When ordered ZrIn$_{0.5}$Al$_{0.5}$ (I$\bar{4}$m2) is calculated with DFT (PBEsol), the formation energy from the elements is -0.36 eV/atom. When Ir$_4$ZnSn$_7$ (Immm) (two dopants in close proximity) is calculated with HSE06 hybrid DFT, the density of states within about 0.4 eV of the Fermi energy is 0.433 states/eV per atom.